First-principles data

DFT-PBE gives a neutral vacancy on the W sublattice (V_W) (next to 6 S) in WSeS (P-6m2, No. 187) (24-atom cell) a computed HOMO-LUMO energy gap ΔE_HL of 0.000 eV.